With GGA-PBEsol, we obtain for Co4Ni8Cu(100) surface (C2/m, No. 12) (3.9 Å film) a surface energy γ of 2.89 J m-2.
With HISS, we obtain for RuCoNi(100) surface (C2/m, No. 12) (5.2 Å film) (remark: doubtful: it includes the strain energy of another functional's geometry) a surface energy γ of 1.75 J m-2.
Calculations on KAuC2(110) surface (P4/mmm, No. 123) (14.9 Å film) with optB88-vdW (remark: doubtful: it includes the strain energy of another functional's geometry) yield a surface energy γ of 0.27 J m-2.
Calculations on TiV4Pt5(110) surface (P4/mmm, No. 123) (7.6 Å film) with GGA-PBEsol yield a surface energy γ of 2.90 J m-2.
With HSE06, we obtain for the (110) surface of CaYAuGe (F-43m) (7.5 Å film) (remark: doubtful: it includes the strain energy of another functional's geometry) a surface energy γ of 0.81 J m-2.
With rVV10, we obtain for NaGaAs(001) surface (C2/m, No. 12) (21.3 Å film) (remark: doubtful: it includes the strain energy of another functional's geometry) a surface energy γ of 0.33 J m-2.
With GGA-PBEsol, we obtain for RhAl3(11-20) surface (P6_3/mmc, No. 194) (10.6 Å film) a surface energy γ of 1.35 J m-2.
With r²SCAN+D3(BJ)-ATM, we obtain for Sc6BiO12(10-11) surface (R-3, No. 148) (11.9 Å film) a surface energy γ of 1.57 J m-2.